DFT results

With r²SCAN, we obtain for the calcium nickel gold nitride Ca2NiAuN (P4/mmm, tetragonal) a nearest neighbours (Ni–N) of 1.80 Å, a nearest neighbours (Ca–N) of 2.49 Å and a nearest neighbours (Ca–Au) of 3.07 Å.

With r²SCAN, we obtain for CuSn(BO3)2 (P-1, triclinic) a nearest neighbours (B–O) of 1.36 Å, a nearest neighbours (Cu–O) of 2.00 Å and a nearest neighbours (Sn–O) of 2.02 Å.